Compound & Space group & Case & Method & Result \\
\hline
ordered LiBr$_{0.5}$I$_{0.5}$ & Cm & - & HSE06 & volume 28.8 Å³ per atom \\
Na4LiI5 & Immm & (100) surface, 6.7 Å film & r2SCAN & ionization potential 5.69 eV \\
TiCo & Pm$\bar{3}$m & Rh on the Co site, substitution level 1/16 & PBEsol & density of states within about 0.4 eV of the Fermi level 1.129 states/eV per atom; spin polarisation near the Fermi level 12.12 %; net spin moment of the cell 11.41 μB; largest spin moment on one atom 0.841 μB \\
K5H4F & Immm & O substituting for F, 1 in 5 & PBEsol & net spin moment of the cell 0.994 μB; largest spin moment on one atom 0.603 μB \\